gaseous Ga(NEt2)3, name: tris(diethylamido)gallium
functional: binary-encounter-Bethe (BEB) theory on Hartree-Fock orbitals with an ωB97M-V threshold
remark: not checked against measurements
peak total electron-impact ionization cross section: 41.0 Å²
electron energy at the peak of the ionization cross section: 77 eV

gaseous HfCp2H, name: bis(cyclopentadienyl)hydridohafnium
functional: binary-encounter-Bethe (BEB) theory on Hartree-Fock orbitals with an ωB97M-V threshold
remark: not checked against measurements; Hartree-Fock's electronic state may differ from DFT's
peak total electron-impact ionization cross section: 26.9 Å²
electron energy at the peak of the ionization cross section: 70 eV

gaseous Pb(OH)3, name: trihydroxolead
functional: binary-encounter-Bethe (BEB) theory on Hartree-Fock orbitals with an ωB97M-V threshold
remark: not checked against measurements; too low, as an outer core shell is left out
peak total electron-impact ionization cross section: 8.61 Å²
electron energy at the peak of the ionization cross section: 86 eV

gaseous Hf(NCO)3, name: tris(isocyanato)hafnium
functional: binary-encounter-Bethe (BEB) theory on Hartree-Fock orbitals with an ωB97M-V threshold
remark: not checked against measurements; Hartree-Fock's electronic state may differ from DFT's
peak total electron-impact ionization cross section: 15.5 Å²
electron energy at the peak of the ionization cross section: 91 eV

gaseous TaOBr, name: bromooxotantalum
functional: binary-encounter-Bethe (BEB) theory on Hartree-Fock orbitals with an ωB97M-V threshold
remark: not checked against measurements; Hartree-Fock's electronic state may differ from DFT's; a ground state's spin is unsure
peak total electron-impact ionization cross section: 9.79 Å²
electron energy at the peak of the ionization cross section: 69 eV

gaseous CH2Cl, name: chloromethyl radical
functional: binary-encounter-Bethe (BEB) theory on Hartree-Fock orbitals with an ωB97M-V threshold
peak total electron-impact ionization cross section: 5.88 Å²

gaseous GaO(OH), name: hydroxooxogallium
functional: binary-encounter-Bethe (BEB) theory on Hartree-Fock orbitals with an ωB97M-V threshold
remark: not checked against measurements
peak total electron-impact ionization cross section: 6.39 Å²
electron energy at the peak of the ionization cross section: 91 eV

gaseous Al(NEt2), name: (diethylamido)aluminium
functional: binary-encounter-Bethe (BEB) theory on Hartree-Fock orbitals with an ωB97M-V threshold
remark: not checked against measurements
peak total electron-impact ionization cross section: 16.3 Å²
electron energy at the peak of the ionization cross section: 68 eV

gaseous FeO(OH)2, name: dihydroxooxoiron
functional: binary-encounter-Bethe (BEB) theory on Hartree-Fock orbitals with an ωB97M-V threshold
remark: not checked against measurements; its ionization threshold is unsure; Hartree-Fock's electronic state may differ from DFT's
peak total electron-impact ionization cross section: 7.44 Å²
electron energy at the peak of the ionization cross section: 104 eV

gaseous SnCl2Br, name: bromodichlorotin
functional: binary-encounter-Bethe (BEB) theory on Hartree-Fock orbitals with an ωB97M-V threshold
remark: not checked against measurements
peak total electron-impact ionization cross section: 13.4 Å²
electron energy at the peak of the ionization cross section: 64 eV

gaseous RuI, name: ruthenium monoiodide
functional: binary-encounter-Bethe (BEB) theory on Hartree-Fock orbitals with an ωB97M-V threshold
remark: not checked against measurements; Hartree-Fock's electronic state may differ from DFT's
peak total electron-impact ionization cross section: 11.7 Å²
electron energy at the peak of the ionization cross section: 55 eV

gaseous IrCp(py), name: (cyclopentadienyl)(pyridine)iridium
functional: binary-encounter-Bethe (BEB) theory on Hartree-Fock orbitals with an ωB97M-V threshold
remark: not checked against measurements; Hartree-Fock's electronic state may differ from DFT's
peak total electron-impact ionization cross section: 28.6 Å²
electron energy at the peak of the ionization cross section: 76 eV

gaseous B(allyl)Cl2, name: (allyl)dichloroborane
functional: binary-encounter-Bethe (BEB) theory on Hartree-Fock orbitals with an ωB97M-V threshold
remark: not checked against measurements
peak total electron-impact ionization cross section: 14.6 Å²
electron energy at the peak of the ionization cross section: 74 eV

gaseous Ga(PH3), name: (phosphine)gallium
functional: binary-encounter-Bethe (BEB) theory on Hartree-Fock orbitals with an ωB97M-V threshold
remark: not checked against measurements
peak total electron-impact ionization cross section: 9.52 Å²
electron energy at the peak of the ionization cross section: 52 eV

gaseous Rh(NH2)2, name: diamidorhodium
functional: binary-encounter-Bethe (BEB) theory on Hartree-Fock orbitals with an ωB97M-V threshold
remark: not checked against measurements; its ionization threshold is unsure; Hartree-Fock's electronic state may differ from DFT's
peak total electron-impact ionization cross section: 10.7 Å²
electron energy at the peak of the ionization cross section: 80 eV

gaseous GaH2(NEt2), name: (diethylamido)dihydridogallium
functional: binary-encounter-Bethe (BEB) theory on Hartree-Fock orbitals with an ωB97M-V threshold
remark: not checked against measurements
peak total electron-impact ionization cross section: 16.6 Å²
electron energy at the peak of the ionization cross section: 75 eV

gaseous CCl2, name: dichloromethylene
functional: binary-encounter-Bethe (BEB) theory on Hartree-Fock orbitals with an ωB97M-V threshold
peak total electron-impact ionization cross section: 7.82 Å²

gaseous RuOBr2, name: dibromooxoruthenium
functional: binary-encounter-Bethe (BEB) theory on Hartree-Fock orbitals with an ωB97M-V threshold
remark: not checked against measurements; Hartree-Fock's electronic state may differ from DFT's; a ground state's spin is unsure
peak total electron-impact ionization cross section: 12.7 Å²
electron energy at the peak of the ionization cross section: 73 eV

gaseous ZrCl4(PH3), name: tetrachloro(phosphine)zirconium
functional: binary-encounter-Bethe (BEB) theory on Hartree-Fock orbitals with an ωB97M-V threshold
remark: not checked against measurements; Hartree-Fock's electronic state may differ from DFT's
peak total electron-impact ionization cross section: 19.9 Å²
electron energy at the peak of the ionization cross section: 70 eV

gaseous BCl, name: boron monochloride
functional: binary-encounter-Bethe (BEB) theory on Hartree-Fock orbitals with an ωB97M-V threshold
remark: not checked against measurements
peak total electron-impact ionization cross section: 5.01 Å²
electron energy at the peak of the ionization cross section: 68 eV

gaseous TiCpCl, name: chloro(cyclopentadienyl)titanium
functional: binary-encounter-Bethe (BEB) theory on Hartree-Fock orbitals with an ωB97M-V threshold
remark: not checked against measurements; Hartree-Fock's electronic state may differ from DFT's
peak total electron-impact ionization cross section: 17.3 Å²
electron energy at the peak of the ionization cross section: 73 eV

gaseous ReO3(OH), name: hydroxotrioxorhenium
functional: binary-encounter-Bethe (BEB) theory on Hartree-Fock orbitals with an ωB97M-V threshold
remark: not checked against measurements; Hartree-Fock's electronic state may differ from DFT's
peak total electron-impact ionization cross section: 9.01 Å²
electron energy at the peak of the ionization cross section: 101 eV

gaseous GaH2Cl, name: chlorodihydridogallium
functional: binary-encounter-Bethe (BEB) theory on Hartree-Fock orbitals with an ωB97M-V threshold
remark: not checked against measurements
peak total electron-impact ionization cross section: 6.94 Å²
electron energy at the peak of the ionization cross section: 70 eV

gaseous GeClI3, name: chlorotriiodogermane
functional: binary-encounter-Bethe (BEB) theory on Hartree-Fock orbitals with an ωB97M-V threshold
remark: not checked against measurements
peak total electron-impact ionization cross section: 20.7 Å²
electron energy at the peak of the ionization cross section: 58 eV

gaseous SnH(CF3), name: hydrido(trifluoromethyl)tin
functional: binary-encounter-Bethe (BEB) theory on Hartree-Fock orbitals with an ωB97M-V threshold
remark: not checked against measurements
peak total electron-impact ionization cross section: 8.24 Å²
electron energy at the peak of the ionization cross section: 88 eV

gaseous Ni(CO)3(thf), name: tricarbonyl(tetrahydrofuran)nickel
functional: binary-encounter-Bethe (BEB) theory on Hartree-Fock orbitals with an ωB97M-V threshold
remark: not checked against measurements; its ionization threshold is unsure; Hartree-Fock's electronic state may differ from DFT's
peak total electron-impact ionization cross section: 21.5 Å²
electron energy at the peak of the ionization cross section: 96 eV

gaseous AsH2(NHMe), name: (methylamino)arsine
functional: binary-encounter-Bethe (BEB) theory on Hartree-Fock orbitals with an ωB97M-V threshold
remark: not checked against measurements
peak total electron-impact ionization cross section: 9.92 Å²
electron energy at the peak of the ionization cross section: 68 eV

gaseous SH(NMe2), name: (dimethylamido)hydridosulfur
functional: binary-encounter-Bethe (BEB) theory on Hartree-Fock orbitals with an ωB97M-V threshold
remark: not checked against measurements
peak total electron-impact ionization cross section: 11.5 Å²
electron energy at the peak of the ionization cross section: 72 eV

gaseous Re(O)Me, name: methyloxorhenium
functional: binary-encounter-Bethe (BEB) theory on Hartree-Fock orbitals with an ωB97M-V threshold
remark: not checked against measurements; Hartree-Fock's electronic state may differ from DFT's
peak total electron-impact ionization cross section: 9.31 Å²
electron energy at the peak of the ionization cross section: 77 eV

gaseous MoCpH(CO), name: carbonyl(cyclopentadienyl)hydridomolybdenum
functional: binary-encounter-Bethe (BEB) theory on Hartree-Fock orbitals with an ωB97M-V threshold
remark: not checked against measurements; Hartree-Fock's electronic state may differ from DFT's
peak total electron-impact ionization cross section: 19.9 Å²
electron energy at the peak of the ionization cross section: 74 eV

gaseous NbF3Cl2, name: dichlorotrifluoroniobium
functional: binary-encounter-Bethe (BEB) theory on Hartree-Fock orbitals with an ωB97M-V threshold
remark: not checked against measurements; Hartree-Fock's electronic state may differ from DFT's
peak total electron-impact ionization cross section: 11.4 Å²
electron energy at the peak of the ionization cross section: 94 eV

gaseous ZnCp, name: (cyclopentadienyl)zinc
functional: binary-encounter-Bethe (BEB) theory on Hartree-Fock orbitals with an ωB97M-V threshold
remark: not checked against measurements
peak total electron-impact ionization cross section: 13.7 Å²
electron energy at the peak of the ionization cross section: 73 eV